Calculated properties

[PET-MAD-S 1.6 (machine-learned potential)] cubic ordered GaAs0.25P0.75 [P-43m]: ΔE_mix vs. F-43m GaP and F-43m GaAs = 7.842 meV per atom
[PBEsol+D3] CuAu-ordered Ga2AsP [P-4m2]: ΔE_mix vs. F-43m GaP and F-43m GaAs = 6.666 meV per atom